First-principles data

[PBEsol at r2SCAN's lattice] 4H-silicon carbide, Al–C complex (Al_Si–Cᵢ), 4H, q = -1, Cs symmetry: C-C bond distance at the defect site = 1.355 angstrom